Calculated properties

Sm4Si2O7S3 (I4_1/amd)
functional: hybrid DFT (HSE06)
remark: 4f levels left out
theoretical electronic band gap: 3.60 eV

PaPb2Tl3S6 (C2/m)
functional: hybrid DFT (HSE06)
theoretical electronic band gap: 2.45 eV

BaK5H7 (Cmcm)
functional: hybrid DFT (HSE06)
theoretical electronic band gap: 3.91 eV

C9H6CoN6O2 (C2/m)
functional: hybrid DFT (HSE06)
theoretical electronic band gap: 3.12 eV

Mn2N (C2/m)
functional: DFT (r2SCAN)
theoretical electronic band gap: 0.00 eV

Cu2MoTe4 (I-42m)
functional: hybrid DFT (HSE06)
theoretical electronic band gap: 0.80 eV

Na2Mg(H2P2O7)2·4H2O (P2_1/m)
functional: hybrid DFT (HSE06)
theoretical electronic band gap: 7.34 eV

RhLi6KO6 (R-3m)
functional: DFT (r2SCAN)
theoretical electronic band gap: 0.00 eV

SmNdCs2Se4 (P2/m)
functional: hybrid DFT (HSE06)
remark: 4f levels left out
theoretical electronic band gap: 2.55 eV

SnY2At2 (R-3m)
functional: r2SCAN+rVV10
theoretical electronic band gap: 0.20 eV

VAlLa2O6 (P2_1/c)
functional: r2SCAN+U
theoretical electronic band gap: 1.29 eV

IrGaMnO6 (C2/c)
functional: hybrid DFT (HSE06)
theoretical electronic band gap: 1.12 eV

AlCsTe3 (P2_1/c)
functional: hybrid DFT (HSE06)
theoretical electronic band gap: 2.04 eV

Ca4Pd3Au (P4/mmm)
functional: DFT (r2SCAN)
theoretical electronic band gap: 0.00 eV

Mg2TeO5 (C2/c)
functional: hybrid DFT (HSE06)
theoretical electronic band gap: 4.40 eV

Rb3SbSe3 (P2_13)
functional: hybrid DFT (HSE06)
theoretical electronic band gap: 3.14 eV

Zr2Tl3LiS6 (C2/m)
functional: hybrid DFT (HSE06)
theoretical electronic band gap: 1.51 eV

Ti6Fe7Al16 (Fm-3m)
functional: DFT (r2SCAN)
theoretical electronic band gap: 0.00 eV

TiScSr2O6 (C2/m)
functional: hybrid DFT (HSE06)
theoretical electronic band gap: 0.00 eV

RhLaS (P-6m2)
functional: hybrid DFT (HSE06)
theoretical electronic band gap: 0.00 eV

RhTl2F6 (P-3m1)
functional: hybrid DFT (HSE06)
theoretical electronic band gap: 1.77 eV

TlRbGeO3 (P-1)
functional: hybrid DFT (HSE06)
theoretical electronic band gap: 3.81 eV

Rh2Yb3H12 (P-3m1)
functional: hybrid DFT (HSE06)
theoretical electronic band gap: 1.29 eV

RbBa3BiO6 (R-3c)
functional: hybrid DFT (HSE06)
theoretical electronic band gap: 3.13 eV